When TaNbC (space group P3m1) (+3% uniaxial strain along [0001], other dimensions held) is calculated with PET-OMAD-S (machine-learned potential), the elastic strain energy is 13.31 meV/atom and the stress along the uniaxial loading direction (positive for tension) is 10.01 GPa.

We ran DFT (PBE) on a nanosheet of Hf2SSe3 (ε_biax = +6% in plane) and found that its elastic strain energy is 67.57 meV/atom and its avg. in-plane σ_2D (tension > 0) is 3.940 N/m.

When Si3CGe2 (space group #156) (-1.5% equibiaxial strain in (10-10), other strain components zero) is calculated with PET-OMAD-S (machine-learned potential), the elastic strain energy is 6.306 meV/atom and the average in-plane normal stress (+ tensile, − compressive) is -4.014 GPa.

We ran DFT (PBEsol) on CdHg4S5 (space group #160) (-2.4% equibiaxial strain in (0001), other strain components zero) and found that its elastic strain energy is 13.07 meV/atom and its average in-plane normal stress (+ tensile, − compressive) is -3.616 GPa.

When hexagonal Ni3N (under biaxial strain of -2% in the (0001) plane) is calculated with PET-OMat-S (machine-learned potential), the elastic strain energy is 6.403 meV/atom and the average in-plane normal stress (+ tensile, − compressive) is -5.355 GPa.

When hcp Cd (space group #194) (under biaxial strain of -3% in the (10-10) plane) is calculated with CHGNet 0.3.0 (machine-learned potential), the elastic strain energy is 1.512 meV/atom and the average in-plane normal stress (+ tensile, − compressive) is -0.319 GPa.

We ran GFN1-xTB (tight binding) on Ti6CN5 (space group #12) (under biaxial strain of -3% in the (001) plane) and found that its elastic strain energy is 21.00 meV/atom and its average in-plane normal stress (+ tensile, − compressive) is -13.08 GPa.

When SiC4 (space group #160) (+2% equibiaxial strain in (0001), other strain components zero) is calculated with GFN1-xTB (tight binding), the elastic strain energy is 14.39 meV/atom and the average in-plane normal stress (+ tensile, − compressive) is 14.49 GPa.

We ran LAK on InGaSb2 (space group P3m1) (-3% biaxial strain in the (10-10) plane) and found that its elastic strain energy is 16.79 meV/atom and its average in-plane normal stress (+ tensile, − compressive) is -2.889 GPa.

We ran MACE-MPA-0 (machine-learned potential) on Fe6PtNi (space group #123) (-2.25% equibiaxial strain in (110), other strain components zero) and found that its elastic strain energy is 17.61 meV/atom and its average in-plane normal stress (+ tensile, − compressive) is -10.49 GPa.

When α-BeI2 (-0.8% strain applied along the [001] axis) is calculated with PBE+D3(BJ), the elastic strain energy is 0.241 meV/atom and the stress along the uniaxial loading direction (positive for tension) is -0.239 GPa.

We ran DFT (PBEsol) on HfNF (space group F-43m) (-2.4% uniaxial strain along [111]) and found that its elastic strain energy is 2.933 meV/atom and its stress along the uniaxial loading direction (positive for tension) is -3.562 GPa.